| Crystal | Space group | Method | Maximum spin moment within an atomic sphere [μ_B] |
|---|---|---|---|
| trigonal Gd2PoS2 | P-3m1, no. 164 | r2SCAN+rVV10 | 6.97 |